Simulation summary

HSE12 predicts that Ti4AgCu3Al4 (space group Amm2) has a D(E) averaged from about 0.4 eV below to about 0.4 eV above EF of 0.318 states/eV per atom, a near-EF spin polarization of 3.03 % and a maximum local spin moment of 1.320 μ_B.